Calculated properties

Within r2SCAN+rVV10, the reaction CoCp2 → C10H9Co* + H* (by C-H scission, with the H going to the surface's N; CoCp2 = bis(cyclopentadienyl)cobalt) on pristine TiN(100) (1.16 nm² cell) is found to have a bond distance of the new H-N bond in the final state of 1.04 Å.

Within transition-state theory on HSE06-D3(BJ)//r2SCAN+rVV10, the reaction O-H* + HfCl4 → O-HfCl3* + HCl at a full inhibitor layer of methanethiol (bound by MeSH + OH* → CH3S* + H2O; 3.3 per nm²) on a-HfO2 with an OH site density of 6.7 sites/nm² (1.19 nm² cell, gas at 10 Pa) (remark: not checked against measurements; one patch of a glass that a learned potential made; with estimated vibrations) is found to have a lg(r_net / s⁻¹) per site, competing pathways excluded, T = 150 °C of 4.2, a lg(r_net / s⁻¹) per site, competing pathways excluded, T = 250 °C of 4.1 and a lg(r_net / s⁻¹) per site, competing pathways excluded, T = 350 °C of 4.1.

Within optB88-vdW//r2SCAN+rVV10, the reaction [C7H5O2]* + MoCl5 → Cl* + [C7H5O2]MoCl4* at a full inhibitor layer of benzoic acid (bound by PhCOOH + OH* → C7H5O2* + H2O; 4.5 per nm²), less one molecule per cell, on amorphous Al2O3 with 7.2 OH per nm² (1.11 nm² cell) (remark: not checked against measurements; from a constrained structure, not a true saddle; one patch of a glass that a learned potential made; the slab has a lower form) is found to have a transition-state energy relative to the separated reactants of 1.12 eV and an activation barrier from the adsorbed state of 2.09 eV.

Within transition-state theory on r2SCAN+rVV10, the reaction Si(OH)(OtBu)3 → C12H27O4Si* + H* (by O-H scission; Si(OH)(OtBu)3 = tris(tert-butoxy)(hydroxy)silane) at a full inhibitor layer of aniline (bound by aniline → C6H6N* + ½ H2; 1.9 per nm²) on clean Ru(0001) (1.57 nm² cell, gas at 10 Pa) (remark: not checked against measurements; with estimated vibrations) is found to have an Arrhenius activation energy referenced to the adsorbed state at 250 °C of 0.58 eV, a log10 of the prefactor of the reaction from the adsorbed state in s⁻¹ at 250 °C of 13.5, a log k (base 10, k in s⁻¹) for the surface reaction from the adsorbed state at 250 °C of 7.9, a log k_b (base 10, backward reaction, s⁻¹) at 250 °C of 5.8 and a log10 of the reaction probability at 250 °C of 0.0.

Within transition-state theory on rev-vdW-DF2//r2SCAN+rVV10, the reaction Ru(EtCp)2 → C14H17Ru* + H* (by C-H scission; Ru(EtCp)2 = bis(ethylcyclopentadienyl)ruthenium) at a full inhibitor layer of butyltrihydroxysilane (bound by Si(nBu)(OH)3 → SiC4H11O3* + ½ H2; 5.4 per nm²) on clean Cu(111) (1.48 nm² cell, gas at 10 Pa) (remark: not checked against measurements; a surface atom is drawn up, over an unknown barrier; from a constrained structure, not a true saddle; the reference layer relaxed to a lower form; with estimated vibrations) is found to have an Arrhenius activation energy referenced to the adsorbed state at 250 °C of 3.70 eV, a log k (base 10, k in s⁻¹) for the surface reaction from the adsorbed state at 250 °C of -21.8 and a log10 of the reaction probability at 250 °C of -36.9.

Within optB88-vdW//r2SCAN+rVV10, the reaction Si-H* + Hf(MeCp)2Me(OMe) → Si-OMe* + HfH(MeCp)2Me (Hf(MeCp)2Me(OMe) = methoxo(methyl)bis(methylcyclopentadienyl)hafnium) on (0001)-oriented 4H-SiC whose topmost Si atoms each carry one chemisorbed H (0.98 nm² cell) (remark: not checked against measurements; on the hexagonally stacked one of this polytype's two terraces) is found to have an E(adsorbed products) − E(separated reactants) of -0.37 eV, a net reaction energy with reactants and products at infinite separation of 0.52 eV and an energy of desorption of the volatile product of 0.89 eV.

The reaction MoO2(acac)* + H2 → MoHO2* + Hacac on amorphous Si3N4 with 4.3 NH2 and 4.3 NH per nm², carrying the product of N-H* + MoO2(acac)2 → N-MoO2(acac)* + Hacac (2.33 nm² cell) was studied in ωB97M-V//r2SCAN+rVV10 with a CCSD(T) cluster correction (remark: not checked against measurements; its edge-sharing tetrahedra may be unusually reactive; one patch of a glass that a learned potential made; the precursor's own reaction is doubtful; the reference surface relaxed to a lower form; the slab has a lower form), where its transition-state energy relative to the separated reactants equals 1.55 eV and its E(adsorbed products) − E(separated reactants) equals 1.04 eV.

Within r2SCAN+rVV10, MoCl5 adsorbed on a full inhibitor layer of pinacolborane (bound by HBpin → BC6H12O2* + ½ H2; 2.7 per nm²), less one molecule per cell, on clean W(110) (1.48 nm² cell) (remark: not checked against measurements) is found to have an adsorption energy for molecular (undissociated) adsorption, negative if favourable of -6.66 eV.

Si(NCO)4 adsorbed on a full inhibitor layer of (dimethylamino)trimethylsilane (bound by SiMe3(NMe2) + H* → SiC3H9* + C2H7N; 0.7 per nm²) on methylated amorphous SiO2 with 2.8 Si-CH3/nm² and 1.4 OH/nm² (model of SiOCH) (1.45 nm² cell) was studied in r2SCAN+rVV10 (remark: not checked against measurements; one patch of a glass that a learned potential made; the slab may have a lower form), where its adsorption energy for molecular (undissociated) adsorption, negative if favourable equals -0.77 eV.

Within transition-state theory on rev-vdW-DF2//r2SCAN+rVV10, tricarbonyl(trimethylenemethane)ruthenium adsorbed on Si0.5Ge0.5(100), with OH on each dimer's Si and H on its Ge, on alternate sides of the row (1.22 nm² cell, gas at 10 Pa) (remark: not checked against measurements; one random arrangement of the alloy) is found to have a base-10 logarithm of the equilibrium fractional coverage of the intact adsorbate at 250 °C, without reactions of -9.1.

The reaction C4H9S* + H2 → BuSH + H* at a full inhibitor layer of butanethiol (bound by BuSH + OH* → C4H9S* + H2O; 3.8 per nm²) on non-crystalline RuO2 skin on Ru(0001) carrying 3.8 OH groups per nm² (native oxide of ruthenium, modelled) (1.57 nm² cell, gas at 10 Pa) was studied in transition-state theory on rev-vdW-DF2//r2SCAN+rVV10 (remark: r2SCAN+rVV10 missed its lab check on layers' densities and losses; a structure isn't fully relaxed; its electronic state is in doubt; one patch of a glass that a learned potential made; other bonds change too), where its log k_b (base 10, backward reaction, s⁻¹) at 250 °C equals 5.4, its Arrhenius activation energy for desorption of the gaseous product at 250 °C equals 1.68 eV and its base-10 logarithm of the product desorption rate constant in s⁻¹ at 250 °C equals 2.9.

Within r2SCAN+rVV10, H2 adsorbed on a full inhibitor layer of trimethoxy(propyl)silane (bound by Si(nPr)(OMe)3 → SiC5H13O2* + CH2O* + ½ H2; 2.0 per nm²) on clean Mo(110) (1.54 nm² cell) is found to have a difference in cell dipole moment, after minus before adsorption (positive if its positive end points outward) of 0.00 e Å, a ΔΦ of 0.00 eV, a ΔE_ZPE of adsorption of 0.02 eV and a ΔS_ads (harmonic, 250 °C, 1 bar) of -44 J/(mol K).

The reaction O-[C3H9Si]* + HfCl4 → O-HfCl3* + [C3H9Si]Cl at a full inhibitor layer of (dimethylamino)trimethylsilane (bound by SiMe3(NMe2) + H* → SiC3H9* + C2H7N; 2.8 per nm²) on wurtzite CoO(0001) with 5.7 bridging OH per nm² (a model of cobalt's native oxide) (1.40 nm² cell) was studied in r2SCAN+rVV10, where its Bader atomic charge of the O atom taking part in the reaction, at the transition state equals -1.28 e, its Bader atomic charge of the Si atom taking part in the reaction, at the transition state equals 3.00 e, its Bader atomic charge of the Hf atom taking part in the reaction, at the transition state equals 2.47 e and its Bader atomic charge of the Cl atom taking part in the reaction, at the transition state equals -0.68 e.

Tricarbonyl(cycloheptatriene)molybdenum adsorbed on bare Co(0001) (0.84 nm² cell) was studied in r2SCAN+rVV10, where its difference in cell dipole moment, after minus before adsorption (positive if its positive end points outward) equals 0.71 e Å, its ΔΦ equals -1.53 eV, its ΔE_ZPE of adsorption equals -0.07 eV and its ΔS_ads (harmonic, 250 °C, 1 bar) equals -244 J/(mol K).